- PtPdCuSn (I-4m2): r2SCAN+rVV10 average DOS within approximately ±0.4 eV of the Fermi level 0.371 states/eV per atom
- CoHfSi(100) surface (P4/nmm, #129), 11.1 Å thick layer: r²SCAN WF 4.07 eV
- Cr$_6$TiP$_4$ (P-6m2, #187): PBEsol+DMFT largest lasting magnetic moment of any d shell in the paramagnetic regime 0.636 Bohr magnetons, largest unscreened (instantaneous) d-shell local moment 2.041 Bohr magnetons
- Ni$_3$Si$_4$ (C2/m, #12): HSE (remark: doubtful: it includes the strain energy of another functional's geometry) formation energy -0.40 eV per atom